Computed values

SiO2 on Si0.75Ge0.25(110) pseudomorphic to Si, Si dangling bond (backed by three Si, a centre of the Pb family) near the interface, 0.8 Å deep in Si0.75Ge0.25, measured from interface 2
functional: DFT-r2SCAN
remark: one site in one model; the same calculation in HSE06 failed its lab check on Si and SiC
U_eff = E(q+1) + E(q−1) − 2E(q) at q = 0: 0.86 eV

interstitial H atom in the vicinity of the a-HfO2/a-SiO2 interface, site in a-SiO2 at 4.0 Å from interface no. 2, bound to 1 O in the +1 state and to 1 Si in the -1 state
functional: HISS
remark: one site in one model; includes a wider rearrangement of the stack; its depth differs with its charge; the same calculation in HSE06 missed its lab check
U_eff = E(q+1) + E(q−1) − 2E(q) at q = 0: -1.48 eV